Computed values

Within PET-OMat, on slabs that it relaxed and DFT didn't, SrPtSb-type PtBaAs is found to have a mean surface energy γ of the equilibrium morphology, with slab geometries optimised by an ML potential alone of 0.47 J/m2, a fraction of the equilibrium crystal shape covered by its dominant {hkl} family, from slabs relaxed only with a machine-learning potential of 96 %, a flatness of the equilibrium crystal shape from slabs relaxed only with a machine-learned interatomic potential of 1, an elongation of the equilibrium crystal habit, based on surface slabs optimised with a machine-learned potential alone of 1 and a Wulff shape sphericity from slabs relaxed only with a machine-learned potential of 0.90.